PBEsol+D3 gives wurtzite gallium arsenide (-2% biaxial strain in the (10-10) plane) an energy relative to the unstrained cell of 8.978 meV/atom and a mean in-plane stress, positive in tension of -3.248 GPa.
SevenNet-0 (machine-learned potential) predicts that an atomically thin sheet of indium gallium selenide (In$_5$GaSe$_6$) (-0.75% biaxial strain in its plane) has an energy relative to the unstrained cell of 0.804 meV/atom and a mean in-plane stress, positive in tension of -0.494 N/m.
DFT-PBE predicts that intermetallic MgAg$_2$In in Fm-3m, no. 225 (-4.5% uniaxial strain along [111], other dimensions held) (remark: doubtful) has an energy relative to the unstrained cell of 19.79 meV/atom.
DFT-r2SCAN predicts that Cd₄SSeTe₂ in P3m1, No. 156 (under biaxial strain of +0.75% in the (0001) plane) has an energy relative to the unstrained cell of 0.616 meV/atom and a mean in-plane stress, positive in tension of 0.561 GPa.
PET-MAD-S 1.6 (machine-learned potential) gives tetragonal PbTiO3 in P4mm (+0.5% uniaxial strain along [001]) an energy relative to the unstrained cell of 0.044 meV/atom and a uniaxial stress, positive in tension of 0.144 GPa.
SevenNet-0 (machine-learned potential) gives theta-iron carbide (-2% uniaxial strain along [001]) an energy relative to the unstrained cell of 2.077 meV/atom and a uniaxial stress, positive in tension of -3.497 GPa.
DFT (LDA) predicts that scandium aluminum nitride (Sc$_3$AlN$_4$) in Pmmm, no. 47 (+1.5% biaxial strain in the (100) plane) has an energy relative to the unstrained cell of 7.461 meV/atom and a mean in-plane stress, positive in tension of 7.589 GPa.
PET-OMAD-S+D3(BJ) (machine-learned potential) gives lithium hafnium oxide (Li$_8$HfO$_6$) in R-3, no. 148 (+2.4% biaxial strain in the (11-20) plane) an energy relative to the unstrained cell of 6.154 meV/atom and a mean in-plane stress, positive in tension of 4.748 GPa.
EAM (force field) gives AgCu4 in C2/m (-1% biaxial strain in the (100) plane) an energy relative to the unstrained cell of 1.507 meV/atom and a mean in-plane stress, positive in tension of -1.886 GPa.
PET-OMat-S (machine-learned potential) gives indium chromium oxide (InCrO$_3$) in R3c, no. 161 (+1% biaxial strain in the (11-20) plane) an energy relative to the unstrained cell of 1.993 meV/atom and a mean in-plane stress, positive in tension of 2.648 GPa.
DFT-PBE gives MgCd$_7$Se$_3$Te$_5$ in Cm, no. 8 (+1% uniaxial strain along [010]) an energy relative to the unstrained cell of 0.370 meV/atom and a uniaxial stress, positive in tension of 0.363 GPa.
DFT (LDA) gives gallium antimonide (+1% uniaxial strain along [111]) an energy relative to the unstrained cell of 0.817 meV/atom and a uniaxial stress, positive in tension of 0.920 GPa.